Computed values

1. SnGe2 [P-3m1], (10-11) surface, 3.5 Å film, hydrogen-capped: AM05 CBM depth below vacuum 4.33 eV
2. Pd2GeSi [P21, #4]: DFT (PBEsol) shortest interatomic distance 2.428 Å
3. Sr2HfTiO6 [I4/m], neutral Ti-on-Sr antisite, 30-atom cell, from the pure elements: MACE-MPA-0 (machine-learned potential) ΔEf 2.57 eV
4. PdNiAgIn2 [P3m1, #156], (11-20) surface plane, thickness t = 6.5 Å: PW91 (remark: doubtful: it includes the strain energy of another functional's geometry) specific surface energy 0.98 J/m2
5. Cd2Hg2S3Se [Pmm2, #25]: PET-MAD-S 1.6 (machine-learned potential) K0 54 GPa
6. HfZrS6 [Pm], sheet, 2 layers: DFT (PBE) computed minimum direct band gap 1.046 eV
7. W2MoSi3Ge3 [C2, #5]: DFT (PBE) average volume per atom 14.5 Å³ per atom
8. In5AlAs2Sb4 [Pm, #6]: DFT (PBE) average volume per atom 33.0 Å³ per atom